DFT results

## LaBi2O4Br (P4/mmm, #123), under uniaxial strain of -0.8% in the [100] direction
HSE06 results
calculated minimum direct energy gap: 2.892 eV

## Li2TiN2 (P-3m1), on the lattice of Li2HfN2
LDA results
calculated minimum direct energy gap: 1.310 eV

## emplectite (CuBiS2), under uniaxial strain of -0.8% in the [001] direction
HSE06 results
calculated minimum direct energy gap: 1.459 eV
measured: unstrained CuBiS2 (Pnma): band gap 1.65 eV (approximate value)

## ordered Cd0.125Zn0.875O (P3m1, #156)
TASK results
calculated minimum direct energy gap: 1.216 eV

## 4H-germanium (P6_3/mmc, #194), biaxially strained by +1.2% in the (11-20) plane
HSE06 results
calculated minimum direct energy gap: 0.337 eV

## H2Pb2SOI2 (Cm, #8)
vdW-DF2 results
calculated minimum direct energy gap: 1.889 eV

## CN (Pnnm, #58), (010) in-plane biaxial strain of +1%, no out-of-plane cell relaxation
DD-r2SCANH results
calculated minimum direct energy gap: 6.229 eV

## Pb2SnI6 (C2/m)
optB86b-vdW results
calculated minimum direct energy gap: 1.965 eV

## ordered BeS0.5Se0.5 (I-42d, #122), at p = 8 GPa
r²SCAN results
calculated minimum direct energy gap: 3.096 eV

## KInC2O6 (R-3), +1.6% biaxial strain in the (0001) plane, other dimensions held
GW (G₀W₀@HSE06) results
calculated minimum direct energy gap: 7.581 eV

## ordered BeSn0.5Si0.5P2 (I-4, #82), (001) in-plane biaxial strain of +3%, no out-of-plane cell relaxation
M06-SX results
calculated minimum direct energy gap: 2.006 eV

## VBiO5 (C2/c, #15)
HISS results
calculated minimum direct energy gap: 3.277 eV
direction-averaged hole mass m_h (harmonic mean): 2.371 m_e

## rhombohedral bismuth triselenide, under uniaxial strain of -1.2% in the [11-20] direction
HSE06+D3(BJ) results
calculated minimum direct energy gap: 0.586 eV
strain energy: 0.869 meV/atom
applied uniaxial stress (σ > 0 for tension): -0.856 GPa
measured: unstrained Bi2Se3 (tetradymite, R-3m): band gap 0.27 eV (298 K)

## Cs3H2F (Immm, #71)
PBE0-1/3+SOC results
calculated minimum direct energy gap: 5.115 eV

## titanium(IV) nitride (Ti3N4) (C2/m, #12), same cell size and shape as Hf3N4
GGA-PBEsol results
calculated minimum direct energy gap: 0.823 eV

## LiYPdSi (F-43m, #216)
HSE12s results
calculated minimum direct energy gap: 1.046 eV